crystal; space group; case; functional; remark; result
Al3Cu2Ru; P-3m1; -; PBEsol; -; "elastic constant C33 298.7 GPa; elastic constant C44 49.69 GPa; Poisson's ratio (Hill average) 0.317; longitudinal speed of sound in a polycrystal 6.158 km/s; transverse speed of sound in a polycrystal 3.187 km/s; elastic Debye temperature 452.3 K"
BeN2Pb; I-42d; at the lattice parameters of BeGeN2; r²SCAN; -; "elastic constant C33 434.1 GPa; elastic constant C44 149.6 GPa; Poisson's ratio (Hill average) 0.393; longitudinal speed of sound in a polycrystal 6.667 km/s; transverse speed of sound in a polycrystal 2.804 km/s; elastic Debye temperature 450.1 K"
Fe3Al3Si; R-3m; -; HSE06; -; "elastic constant C33 339.7 GPa; elastic constant C44 129.6 GPa; Poisson's ratio (Hill average) 0.220; longitudinal speed of sound in a polycrystal 8.193 km/s; transverse speed of sound in a polycrystal 4.906 km/s; elastic Debye temperature 702.2 K"
Hf4MoGa; P4/mcc; -; PBEsol; -; "elastic constant C33 186.6 GPa; elastic constant C44 59.17 GPa; Poisson's ratio (Hill average) 0.345; longitudinal speed of sound in a polycrystal 3.921 km/s; transverse speed of sound in a polycrystal 1.906 km/s; elastic Debye temperature 237.0 K"
ClCs2N3; P4/mbm; -; PBEsol; -; "elastic constant C33 33.95 GPa; elastic constant C44 6.47 GPa; Poisson's ratio (Hill average) 0.290; longitudinal speed of sound in a polycrystal 2.772 km/s; transverse speed of sound in a polycrystal 1.507 km/s; elastic Debye temperature 170.6 K"
AlCo3Sc2; P6_3/mmc; -; HSE06; doubtful: a missing or small moment may come from starting with too little spin, or none; "elastic constant C33 263.2 GPa; elastic constant C44 35.27 GPa"
Ag6Pd; R-3; -; r²SCAN; -; "elastic constant C33 177.9 GPa; elastic constant C44 27.70 GPa; Poisson's ratio (Hill average) 0.370; longitudinal speed of sound in a polycrystal 3.836 km/s; transverse speed of sound in a polycrystal 1.740 km/s; elastic Debye temperature 227.8 K"
AgIr5; P4/mmm; at the lattice parameters of Ir5Cu; r²SCAN; -; "elastic constant C33 569.9 GPa; elastic constant C44 233.3 GPa; Poisson's ratio (Hill average) 0.290; longitudinal speed of sound in a polycrystal 5.601 km/s; transverse speed of sound in a polycrystal 3.048 km/s; elastic Debye temperature 420.9 K"